{"compound": "Ga2O3 (amorphous)", "system": "Ga atom (bonded to 6 O; 3.47 Å from the defect) at an O vacancy holding one H (charge +1; as H on metal; the missing O was bonded to 3 Ga; nearest metals Ga at 1.6 Å, Ga at 2.8 Å, Ga at 3.0 Å, Ga at 3.1 Å and Ga at 3.3 Å)", "method": "HSE06 on r2SCAN geometries", "remark": "such values missed their lab check; a learned potential made the glass", "NQCC C_Q for Ga-71 [MHz]": 23.4}
{"compound": "amorphous indium gallium zinc oxide with an atomic ratio of In:Ga:Zn = 2:3:1", "system": "Ga atom (bonded to 4 O; 3.89 Å from the defect) at an O vacancy (charge +2; the missing O was bonded to 2 In, 1 Ga and 1 Zn; nearest metals In at 2.3 Å, Zn at 2.3 Å, In at 2.9 Å, Ga at 2.9 Å and Ga at 3.4 Å)", "method": "HSE06 on r2SCAN geometries", "remark": "such values missed their lab check; a learned potential made the glass", "NQCC C_Q for Ga-71 [MHz]": -17.3}
{"compound": "amorphous In-Ga-Zn oxide (In:Ga:Zn = 1:2:1)", "system": "Ga atom (bonded to 4 O; 3.78 Å from the defect) at an O vacancy (charge +2; the missing O was bonded to 1 In and 2 Ga; nearest metals Ga at 2.1 Å, Ga at 2.3 Å, In at 3.2 Å, In at 3.4 Å and Ga at 3.5 Å)", "method": "LAK on r2SCAN geometries", "remark": "such values missed their lab check; a learned potential made the glass; the structure isn't a minimum in HSE06; includes a lasting rearrangement of the glass", "NQCC C_Q for Ga-71 [MHz]": 15.4}
{"compound": "amorphous indium gallium oxide with an atomic In:Ga ratio of 1:5", "system": "Ga atom (neighbours O at 1.85, 1.86 and 1.97 Å; H at 1.52 Å; nearest metal Ga at 2.99 Å; 1.52 Å from the defect) at interstitial H (charge -1; as H on metal; nearest metals Ga at 1.5 Å, Ga at 2.6 Å, Ga at 2.7 Å, In at 2.8 Å and Ga at 3.1 Å)", "method": "r2SCAN", "remark": "such values missed their lab check; a learned potential made the glass; usually not the lowest form at this charge; includes a lasting rearrangement of the glass", "NQCC C_Q for Ga-71 [MHz]": 35.9, "quadrupolar asymmetry": 0.82}
{"compound": "amorphous gallium zinc oxide with an atomic Ga:Zn ratio of 1:1", "system": "Ga atom (bonded to 4 O; 3.38 Å from the defect) at an O vacancy (charge +2; the missing O was bonded to 1 Ga and 2 Zn; nearest metals Zn at 2.5 Å, Zn at 2.5 Å, Ga at 2.8 Å, Ga at 3.1 Å and Ga at 3.4 Å)", "method": "HSE06 on r2SCAN geometries", "remark": "such values missed their lab check; a learned potential made the glass; includes a lasting rearrangement of the glass", "NQCC C_Q for Ga-71 [MHz]": 12.9}
{"compound": "amorphous Ga-Zn oxide (Ga:Zn = 2:1)", "system": "Ga atom (bonded to 4 O; 3.52 Å from the defect) at an O vacancy (charge 0; the missing O was bonded to 2 Ga and 2 Zn; nearest metals Zn at 1.6 Å, Zn at 1.6 Å, Ga at 1.9 Å, Ga at 2.5 Å and Ga at 3.5 Å)", "method": "LAK on r2SCAN geometries", "remark": "such values missed their lab check; a learned potential made the glass; the sign means little, as η is near 1", "NQCC C_Q for Ga-71 [MHz]": 11.8}
{"compound": "amorphous indium gallium oxide with an atomic In:Ga ratio of 3:1", "system": "Ga atom (bonded to 6 O; 2.46 Å from the defect) at interstitial H (charge +1; as a hydroxyl; nearest metals Ga at 2.5 Å, In at 2.5 Å, Ga at 2.7 Å, In at 2.7 Å and Ga at 3.0 Å)", "method": "LAK on r2SCAN geometries", "remark": "such values missed their lab check; a learned potential made the glass; includes a lasting rearrangement of the glass", "NQCC C_Q for Ga-71 [MHz]": 17.9}
{"compound": "amorphous indium gallium zinc oxide with an atomic ratio of In:Ga:Zn = 2:1:1", "system": "Ga atom (with a share of the trapped electrons; neighbours O at 1.90, 1.91 and 1.96 Å; nearest metal In at 2.80 Å; 1.46 Å from the defect) at an O vacancy holding one H (charge -1; as H on metal; the missing O was bonded to 1 In, 1 Ga and 1 Zn; nearest metals Ga at 1.5 Å, In at 1.8 Å, Zn at 2.1 Å, In at 3.6 Å and In at 3.6 Å)", "method": "r2SCAN", "remark": "such values missed their lab check; a learned potential made the glass; it may ionize in a larger cell; metals trap two of the electrons, and in HSE06 such forms are almost never as stable as charge +1", "NQCC C_Q for Ga-71 [MHz]": -20.8, "quadrupolar asymmetry": 0.51}
{"compound": "amorphous indium gallium zinc oxide with an atomic ratio of In:Ga:Zn = 1:4:1", "system": "Ga atom (bonded to 5 O at 1.87 to 2.03 Å), defect-free, melt-quenched sample 8", "method": "r2SCAN with semicore states", "remark": "such values missed their lab check; a learned potential made the glass", "NQCC C_Q for Ga-71 [MHz]": -14.4}
{"compound": "amorphous indium gallium oxide with an atomic In:Ga ratio of 2:1", "system": "Ga atom (bonded to 5 O at 1.85 to 2.12 Å), defect-free, melt-quenched sample 8", "method": "LAK on r2SCAN geometries", "remark": "such values missed their lab check; a learned potential made the glass", "NQCC C_Q for Ga-71 [MHz]": -6.7}
{"compound": "amorphous indium gallium oxide with an atomic In:Ga ratio of 1:2", "system": "Ga atom (bonded to 4 O at 1.81 to 1.90 Å), defect-free, melt-quenched sample 3", "method": "LAK on r2SCAN geometries", "remark": "such values missed their lab check; a learned potential made the glass", "NQCC C_Q for Ga-71 [MHz]": 21.0}
{"compound": "amorphous indium gallium zinc oxide with an atomic ratio of In:Ga:Zn = 2:1:3", "system": "Ga atom (bonded to 4 O; 2.90 Å from the defect) at an O vacancy (charge +2; the missing O was bonded to 2 In and 1 Zn; nearest metals In at 2.3 Å, In at 2.5 Å, Zn at 2.8 Å, Ga at 2.9 Å and Ga at 3.0 Å)", "method": "HSE06 on r2SCAN geometries", "remark": "such values missed their lab check; a learned potential made the glass", "NQCC C_Q for Ga-71 [MHz]": 13.0}
{"compound": "amorphous indium gallium zinc oxide with an atomic ratio of In:Ga:Zn = 1:3:6", "system": "Ga atom (bonded to 4 O; to 5 O without the defect; 3.22 Å from the defect) at an O vacancy holding two H (charge +2; as one H on metal and a hydroxyl; the missing O was bonded to 1 Ga and 3 Zn; nearest metals Ga at 1.6 Å, Zn at 2.1 Å, Zn at 2.1 Å, Zn at 2.6 Å and In at 3.4 Å)", "method": "LAK on r2SCAN geometries", "remark": "such values missed their lab check; a learned potential made the glass", "NQCC C_Q for Ga-71 [MHz]": 25.9}
{"compound": "amorphous indium gallium zinc oxide with an atomic ratio of In:Ga:Zn = 1:1:2", "system": "Ga atom (bonded to 4 O at 1.85 to 1.87 Å), defect-free, melt-quenched sample 7", "method": "r2SCAN with semicore states", "remark": "such values missed their lab check; a learned potential made the glass", "NQCC C_Q for Ga-71 [MHz]": -7.2}
{"compound": "amorphous gallium zinc oxide with an atomic Ga:Zn ratio of 5:1", "system": "Ga atom (bonded to 4 O; 3.82 Å from the defect) at an O vacancy (charge 0; the missing O was bonded to 2 Ga and 1 Zn; nearest metals Ga at 1.6 Å, Ga at 1.7 Å, Zn at 2.6 Å, Ga at 3.0 Å and Ga at 3.3 Å)", "method": "HSE06 on r2SCAN geometries", "remark": "such values missed their lab check; a learned potential made the glass", "NQCC C_Q for Ga-71 [MHz]": 19.1}
{"compound": "amorphous indium gallium oxide with an atomic In:Ga ratio of 1:1", "system": "Ga atom (bonded to 6 O; to 5 O without the defect; 4.00 Å from the defect) at an O vacancy holding two H (charge 0; as two H on metals; the missing O was bonded to 3 Ga; nearest metals Ga at 1.6 Å, Ga at 2.1 Å, Ga at 2.4 Å, In at 3.3 Å and Ga at 3.4 Å)", "method": "LAK on r2SCAN geometries", "remark": "such values missed their lab check; a learned potential made the glass; includes a lasting rearrangement of the glass", "NQCC C_Q for Ga-71 [MHz]": -25.8}
{"compound": "amorphous gallium zinc oxide with an atomic Ga:Zn ratio of 1:5", "system": "Ga atom (bonded to 4 O; 3.29 Å from the defect) at an O vacancy (charge +2; the missing O was bonded to 2 Ga and 1 Zn; nearest metals Zn at 2.3 Å, Ga at 2.9 Å, Ga at 2.9 Å, Zn at 3.0 Å and Zn at 3.2 Å)", "method": "r2SCAN", "remark": "such values missed their lab check; a learned potential made the glass; includes a lasting rearrangement of the glass", "NQCC C_Q for Ga-71 [MHz]": -21.2, "quadrupolar asymmetry": 0.68}
{"compound": "amorphous indium gallium zinc oxide with an atomic ratio of In:Ga:Zn = 1:1:4", "system": "Ga atom (bonded to 4 O; to 5 O without the defect; 2.32 Å from the defect) at an O vacancy (charge +2; the missing O was bonded to 1 In, 1 Ga and 2 Zn; nearest metals Zn at 2.1 Å, Zn at 2.3 Å, Ga at 2.3 Å, In at 2.6 Å and Ga at 2.9 Å)", "method": "r2SCAN", "remark": "such values missed their lab check; a learned potential made the glass", "NQCC C_Q for Ga-71 [MHz]": -13.4, "quadrupolar asymmetry": 0.51}
{"compound": "amorphous gallium zinc oxide with an atomic Ga:Zn ratio of 1:2", "system": "Ga atom (bonded to 4 O at 1.81 to 1.88 Å) (the lower in coupling of 2 such), defect-free, melt-quenched sample 3", "method": "LAK on r2SCAN geometries", "remark": "such values missed their lab check; a learned potential made the glass", "NQCC C_Q for Ga-71 [MHz]": -11.4}
{"compound": "amorphous InGaZnO4", "system": "Ga atom (bonded to 4 O; 2.90 Å from the defect) at an O vacancy with one H 2.7 Å away (charge -1; as H on metal; the missing O was bonded to 1 In and 2 Zn; the metals nearest to the vacant site are Zn at 1.2 Å, Zn at 1.8 Å, In at 2.3 Å, Ga at 2.9 Å and Ga at 2.9 Å)", "method": "r2SCAN", "remark": "such values missed their lab check; a learned potential made the glass; metals trap two of the electrons, and in HSE06 such forms are almost never as stable as charge +1", "NQCC C_Q for Ga-71 [MHz]": 13.6, "quadrupolar asymmetry": 0.29}
{"compound": "amorphous indium gallium zinc oxide with an atomic ratio of In:Ga:Zn = 3:2:1", "system": "Ga atom (bonded to 5 O; 3.77 Å from the defect) at interstitial H (charge -1; as a hydroxyl; nearest metals In at 2.6 Å, Ga at 2.6 Å, In at 2.6 Å, In at 2.6 Å and Ga at 2.9 Å)", "method": "r2SCAN", "remark": "such values missed their lab check; a learned potential made the glass; it may ionize in a larger cell; metals trap two of the electrons, and in HSE06 such forms are almost never as stable as charge +1", "NQCC C_Q for Ga-71 [MHz]": 8.4, "quadrupolar asymmetry": 0.75}
{"compound": "amorphous indium gallium zinc oxide with an atomic ratio of In:Ga:Zn = 3:1:1", "system": "Ga atom (bonded to 4 O; 2.89 Å from the defect) at an O vacancy with one H 2.9 Å away (charge -1; as H on metal; the missing O was bonded to 2 In, 1 Ga and 1 Zn; the metals nearest to the vacant site are In at 1.4 Å, Ga at 1.7 Å, In at 2.5 Å, Zn at 2.5 Å and In at 3.6 Å)", "method": "HSE06 on r2SCAN geometries", "remark": "such values missed their lab check; a learned potential made the glass; metals trap two of the electrons, and in HSE06 such forms are almost never as stable as charge +1", "NQCC C_Q for Ga-71 [MHz]": -20.8}
{"compound": "amorphous In-Ga-Zn oxide (In:Ga:Zn = 1:3:2)", "system": "Ga atom (bonded to 4 O at 1.83 to 1.89 Å) (the lower in coupling of 2 such), defect-free, quenched sample 8", "method": "r2SCAN with semicore states", "remark": "such values missed their lab check; a learned potential made the glass", "NQCC C_Q for Ga-71 [MHz]": -8.4}
{"compound": "amorphous In-Ga-Zn oxide (In:Ga:Zn = 3:1:2)", "system": "Ga atom (bonded to 5 O; 3.46 Å from the defect) at interstitial H (charge -1; as a hydroxyl; nearest metals Zn at 2.6 Å, In at 2.8 Å, Ga at 2.8 Å, In at 2.8 Å and Zn at 2.9 Å)", "method": "HSE06 on r2SCAN geometries", "remark": "such values missed their lab check; a learned potential made the glass; it may ionize in a larger cell; metals trap two of the electrons, and in HSE06 such forms are almost never as stable as charge +1", "NQCC C_Q for Ga-71 [MHz]": -7.4}